First-principles data

Q: What does spin-polarised G0W0@HSE06 give for HgNi₃O₄ in No. 166?
A: The E(lowest unoccupied d) − E_CBM (G₀W₀/HSE06) is 3.40 eV.

Q: What does spin-polarised G0W0@HSE06 give for NiTeO3 in R-3 (start: HSE06)?
A: The E(lowest unoccupied d) − E_CBM (G₀W₀/HSE06) is 0.53 eV.

Task: estimate the spin-polarised G0W0@HSE06 result for Ca3NbO6 in P21 (start: HSE06).
Answer: E(lowest unoccupied d) − E_CBM (G₀W₀/HSE06) 3.40 eV

Q: What does spin-polarised G0W0@HSE06 give for Cu₂NiO₄ in No. 15?
A: The E(lowest unoccupied d) − E_CBM (G₀W₀/HSE06) is 0.00 eV.

Q: What does spin-polarised G0W0@HSE06 give for Cu₂NiSiO₆ in No. 146 (start: HSE06)?
A: The E(lowest unoccupied d) − E_CBM (G₀W₀/HSE06) is 0.00 eV.

Q: What does spin-polarised G0W0@HSE06 give for SrCuO₂ in No. 63?
A: The E(lowest unoccupied d) − E_CBM (G₀W₀/HSE06) is 0.00 eV.

Q: What does spin-polarised G0W0@HSE06 give for NiGeO₃ in No. 148?
A: The E(lowest unoccupied d) − E_CBM (G₀W₀/HSE06) is 0.97 eV.

Q: What does spin-polarised G0W0@HSE06 give for CuMg₄Ni₃O₈ in No. 12 (start: HSE06)?
A: The E(lowest unoccupied d) − E_CBM (G₀W₀/HSE06) is 0.00 eV.